Crystal & System & Theory & Remark & Harmonic wavenumber ν̃ of the highest-frequency guest mode in a rigid glass matrix [cm⁻¹] & 2nd highest harmonic vibrational wavenumber of the guest in the rigid glass [cm⁻¹] \\
\hline
low-density non-crystalline SiO2 & one Ne atom, solute at rest in its lowest-energy site in one amorphous cell, centred 3.08 Å from the nearest atom of the solute-free host, minimum solute–host separation r(Ne–O) = 3.08 Å & r²SCAN+rVV10 & the glass is a bond-switching model & 60 & 40 \\